Computed values

CrAl₁₂, thin film exposing the (001) face, about 8 Å thick, with Si for the outermost Al / PBEsol+DMFT / largest local d moment surviving at long times in the paramagnet 0.393 μ_B / largest instantaneous d-shell moment m_inst 1.968 μ_B / quasi-particle mass in units of the bare band mass 1.098
tetragonal HfTaAg (space group P4/nmm), zirconium at the tantalum position, 1 in 8 / DFT (r2SCAN) / average DOS within approximately ±0.4 eV of the Fermi level 0.797 states/eV per atom
hexagonal V₅BGe₃ (space group P6₃/mcm) / hybrid DFT (HSE06) / average DOS within approximately ±0.4 eV of the Fermi level 0.468 states/eV per atom
cubic TiMo₃ (space group Fm3̄m), (110) facet, 11.0 Å film / PET-OMAD-S (machine-learned potential) / surface formation energy 2.75 J/m^2